Q: What does r2SCAN+rVV10 give for SrTiO3(110) (Pm-3m)/GeSe(001) (Pnma)?
A: The work of separation (WoS) is 0.563 J/m2, the shortest nearest-neighbour distance across the interface is 1.84 Å and the interface dipole Δ is -0.0673 eV.

Task: estimate the r2SCAN+rVV10 result for Co2FeAl(100) (Fm-3m)/PrOCl(001) (P4/nmm) (remark: this method failed a lab check: work of separation).
Answer: work of separation (WoS) 0.634 J/m2

Task: estimate the r2SCAN+rVV10 result for P-3m1 CaO2H2(0001) on P-3m1 ZrS2(0001).
Answer: work of separation (WoS) 0.271 J/m2, shortest nearest-neighbour distance across the interface 2.82 Å and interface dipole Δ -0.460 eV

Task: estimate the r2SCAN+rVV10 result for TlAgTe(001) (Pnma)/ScAlO3(110) (Pnma).
Answer: work of separation (WoS) 0.921 J/m2, shortest nearest-neighbour distance across the interface 2.28 Å and interface dipole Δ 0.438 eV

Q: What does r2SCAN+rVV10 give for P21/m MoTe2(001) on Fm-3m LiCl(100) (remark: this method failed a lab check: work of separation)?
A: The work of separation (WoS) is 0.218 J/m2.

Q: What does r2SCAN+rVV10 give for Ta2Si(101) (I4/mcm)/Mg2Ge(111) (Fm-3m) (remark: this method failed a lab check: work of separation)?
A: The work of separation (WoS) is 2.06 J/m2.

Task: estimate the r2SCAN+rVV10 result for TiC(100) (Fm-3m)/TaC(100) (Fm-3m).
Answer: work of separation (WoS) 4.51 J/m2, shortest nearest-neighbour distance across the interface 2.15 Å and work function of the film minus that of the substrate 0.968 eV

Q: What does r2SCAN+rVV10 give for MgF2(101) (P42/mnm)/BeO(10-10) (P63mc), fit 2?
A: The work of separation (WoS) is 1.55 J/m2, the shortest nearest-neighbour distance across the interface is 1.62 Å and the interface dipole Δ is -0.00733 eV.

Task: estimate the r2SCAN+rVV10 result for CrO2(101) (P42/mnm)/WB2(0001) (P63/mmc).
Answer: work of separation (WoS) 4.11 J/m2, shortest nearest-neighbour distance across the interface 1.99 Å and work function of the film minus that of the substrate 1.02 eV

Q: What does r2SCAN+rVV10 give for I41/a CaWO4(112) on C2/c LuNbO4(010)?
A: The work of separation (WoS) is 0.969 J/m2, the shortest nearest-neighbour distance across the interface is 2.28 Å and the interface dipole Δ is -0.0938 eV.

Q: What does r2SCAN+rVV10 give for NaCl(100) (Fm-3m)/Ba3V2O8(01-15) (R-3m), fit 3?
A: The work of separation (WoS) is 0.456 J/m2, the shortest nearest-neighbour distance across the interface is 2.29 Å and the interface dipole Δ is -0.0629 eV.

Q: What does r2SCAN+rVV10 give for GaN(0001)A (P63mc)/MoS2(0001) (R3m)?
A: The work of separation (WoS) is 0.630 J/m2, the shortest nearest-neighbour distance across the interface is 1.59 Å and the interface dipole Δ is -0.158 eV.

Q: What does r2SCAN+rVV10 give for CuI(110) (F-43m)/NbFeSb(110) (F-43m), fit 2?
A: The work of separation (WoS) is 1.32 J/m2, the shortest nearest-neighbour distance across the interface is 2.44 Å and the interface dipole Δ is 0.245 eV.

Q: What does r2SCAN+rVV10 give for Y2C3(110) (I-43d)/GaAs(110) (F-43m) (remark: this method failed a lab check: work of separation)?
A: The work of separation (WoS) is 1.89 J/m2.

Task: estimate the r2SCAN+rVV10 result for V(110) on Sr-ended SrHfO3(010) (orthorhombic perovskite structure) (remark: this method failed a lab check: a work of adhesion's change between two substrates).
Answer: interfacial cleavage energy 1.50 J/m2, work of adhesion (limited to the metal's work of cohesion) 1.50 J/m2 and contact angle (CA) 119 degrees

Task: estimate the r2SCAN+rVV10 result for KI(100) (Fm-3m)/ScTaO4(010) (P2/c).
Answer: work of separation (WoS) 0.655 J/m2, shortest nearest-neighbour distance across the interface 2.81 Å and interface dipole Δ -0.714 eV

Q: What does r2SCAN+rVV10 give for NaF(100) (Fm-3m)/AgInO2(01-12) (R-3m)?
A: The work of separation (WoS) is 0.853 J/m2, the shortest nearest-neighbour distance across the interface is 2.19 Å and the interface dipole Δ is -1.62 eV.

Q: What does r2SCAN+rVV10 give for KBr(100) (Fm-3m)/ZnAs(100) (Pbca)?
A: The work of separation (WoS) is 0.190 J/m2, the shortest nearest-neighbour distance across the interface is 3.44 Å and the interface dipole Δ is -0.349 eV.

Q: What does r2SCAN+rVV10 give for Pnma PbCl2(001) on Immm Rb2PtS2(001)?
A: The work of separation (WoS) is 0.608 J/m2, the shortest nearest-neighbour distance across the interface is 2.73 Å and the interface dipole Δ is 2.48 eV.

Q: What does r2SCAN+rVV10 give for Fm-3m PbS(100) on Fm-3m AgBr(100)?
A: The work of separation (WoS) is 0.743 J/m2, the shortest nearest-neighbour distance across the interface is 2.64 Å and the interface dipole Δ is -1.09 eV.

Q: What does r2SCAN+rVV10 give for Th(100) (Fm-3m)/PaAs(100) (Fm-3m)?
A: The work of separation (WoS) is 1.98 J/m2, the shortest nearest-neighbour distance across the interface is 2.88 Å and the work function of the film minus that of the substrate is -0.00138 eV.

Task: estimate the r2SCAN+rVV10 result for P42/mnm RuO2(100) on Pm-3m ScPt3(100), fit 3.
Answer: work of separation (WoS) 3.17 J/m2, shortest nearest-neighbour distance across the interface 1.93 Å and work function of the film minus that of the substrate 1.30 eV

Task: estimate the r2SCAN+rVV10 result for InP(110) (F-43m)/CuInSe2(110) (I-42d).
Answer: work of separation (WoS) 1.39 J/m2, shortest nearest-neighbour distance across the interface 2.22 Å and interface dipole Δ -0.166 eV

Task: estimate the r2SCAN+rVV10 result for Al2O3(01-12) (R-3c)/HfO2(001) (Pbca).
Answer: work of separation (WoS) 3.09 J/m2, shortest nearest-neighbour distance across the interface 1.77 Å and interface dipole Δ -1.19 eV

Q: What does r2SCAN+rVV10 give for CuSe2(010) (Pnnm)/Ga2O3(10-11) (R-3c) (remark: this method failed a lab check: work of separation)?
A: The work of separation (WoS) is 0.467 J/m2.

Task: estimate the r2SCAN+rVV10 result for MgF2(101) covered by Cr(110) (remark: this method failed a lab check: a work of adhesion's change between two substrates).
Answer: interfacial cleavage energy 0.790 J/m2, work of adhesion (limited to the metal's work of cohesion) 0.791 J/m2 and contact angle (CA) 138 degrees

Task: estimate the r2SCAN+rVV10 result for Hf-terminated SrHfO3(101) covered by Ta(110) (remark: this method failed a lab check: a work of adhesion's change between two substrates).
Answer: interfacial cleavage energy 1.99 J/m2, work of adhesion (limited to the metal's work of cohesion) 1.99 J/m2 and contact angle (CA) 108 degrees

Task: estimate the r2SCAN+rVV10 result for GeO2(10-10) (P3121)/SeO2(100) (P42/mbc).
Answer: work of separation (WoS) 0.959 J/m2, shortest nearest-neighbour distance across the interface 1.77 Å and interface dipole Δ -1.58 eV

Task: estimate the r2SCAN+rVV10 result for CuAlTe2(110) (I-42d)/AgInSe2(110) (I-42d).
Answer: work of separation (WoS) 1.05 J/m2, shortest nearest-neighbour distance across the interface 2.38 Å and interface dipole Δ -0.111 eV

Q: What does r2SCAN+rVV10 give for TiN(100) (Fm-3m)/Ba2SnO4(001) (I4/mmm) (remark: this method failed a lab check: work of separation)?
A: The work of separation (WoS) is 0.867 J/m2.

Task: estimate the r2SCAN+rVV10 result for GdAlO3(100) (Pnma)/BeSe(110) (F-43m).
Answer: work of separation (WoS) 1.83 J/m2, shortest nearest-neighbour distance across the interface 1.59 Å and interface dipole Δ -1.69 eV

Q: What does r2SCAN+rVV10 give for HfB2(10-11) (P6/mmm)/ZnSe(110) (F-43m) (remark: this method failed a lab check: work of separation)?
A: The work of separation (WoS) is 1.44 J/m2.